According to LDA on PBEsol geometries, randomly placed Cl atoms on Al sites in CuAl2 (I4/mcm) (11.9 per 100 lattice sites, or 18% of the Al sites) (remark: the lattice partly rebuilt itself on relaxing; a cell changed shape, which a film might not allow) has a density of states at the Fermi level of 0.29 states/(eV atom).
At the LDA on PBEsol geometries level, randomly placed Ag atoms on W sites in W (Im-3m) (6.0 per 100 lattice sites) shows a density of states at the Fermi level of 0.49 states/(eV atom).
At the DFT (PBEsol) level, zinc atoms randomly occupying ruthenium lattice sites in ruthenium (P63/mmc) (12.0 per 100 lattice sites) shows a density of states at the Fermi level of 0.85 states/(eV atom).
According to PBEsol on rescaled r2SCAN geometries, a freestanding 2.84 nm (10-10) film of Al3Ni2 (P-3m1) (25 atomic layers, both faces Al-terminated) has a density of states at the Fermi level of 0.279 states/(eV atom).
At the r2SCAN on PBEsol geometries level, randomly placed Ti atoms on Mo sites in Mo (Im-3m) (25.0 per 100 lattice sites) shows a density of states at the Fermi level of 0.70 states/(eV atom).
According to r2SCAN on PBEsol geometries, ruthenium atoms randomly occupying tantalum lattice sites in tantalum (Im-3m) (12.0 per 100 lattice sites) has a density of states at the Fermi level of 0.88 states/(eV atom).
According to LDA on PBEsol geometries, antimony atoms randomly occupying aluminum lattice sites in aluminum (Fm-3m) (2.9 per 100 lattice sites) has a density of states at the Fermi level of 0.42 states/(eV atom).
At the PBEsol on rescaled r2SCAN geometries level, a freestanding 0.48 nm (110) film of AlSc (Pm-3m) (2 atomic layers) shows a density of states at the Fermi level of 0.828 states/(eV atom).
According to RPBE on rescaled r2SCAN geometries, a freestanding 1.17 nm (001) film of tantalum arsenide (I41md) (8 atomic layers, unlike faces with the top one Ta-terminated, with 8.4 F atoms/nm² adsorbed in an ordered layer on the top face) has a density of states at the Fermi level (per atom of the conductor) of 0.410 states/(eV atom).
At the DFT (r2SCAN) level, a freestanding 2.35 nm (112) film of Al3Hf (I4/mmm) (D022 structure, 10 atomic layers) shows a density of states at the Fermi level of 0.378 states/(eV atom).
At the DFT (r2SCAN) level, a freestanding 1.86 nm (101) film of Al3Ru2 (I4/mmm) (31 atomic layers, both faces Al-terminated and cut 0.58 Å above the next Al layer) shows a density of states at the Fermi level of 0.308 states/(eV atom).
At the PBEsol on rescaled r2SCAN geometries level, a freestanding 1.75 nm (100) film of cobalt monosilicide (P213) (32 atomic layers, both faces Co/Si-terminated and cut 0.87 Å above the next Co/Si layer, with 5.2 F atoms/nm² adsorbed in an ordered layer on the top face) (remark: functionals differ widely on its moments) shows a density of states at the Fermi level (per atom of the conductor) of 0.481 states/(eV atom).
According to RPBE on rescaled r2SCAN geometries, a freestanding 0.44 nm (100) film of osmium monosilicide (Pm-3m) (3 atomic layers, both faces Si-terminated) has a density of states at the Fermi level of 0.474 states/(eV atom).
At the DFT (r2SCAN) level, an unsupported Ø 0.63 nm nanowire with [0001] axial orientation, made of Al3Ir (P63/mmc) (16 atoms per repeat, as Al12Ir4) (remark: partly reconstructed from the ideal cut; another spin state competes) shows a density of states at the Fermi level (broadened, with the Fermi level inside its gap) of 0.297 states/(eV atom).
According to r2SCAN on PBEsol geometries, gallium atoms randomly occupying iridium lattice sites in iridium (Fm-3m) (12.0 per 100 lattice sites) has a density of states at the Fermi level of 0.81 states/(eV atom).
At the r2SCAN on PBEsol geometries level, randomly placed Co atoms on Si sites in Co2Si (Pnma) (6.2 per 100 lattice sites, or 19% of the Si sites, begun with parallel moments) (remark: any ferromagnetism of this host is weak, and may not be real; this functional tends to overestimate metals' moments) shows a density of states at the Fermi level of 0.56 states/(eV atom).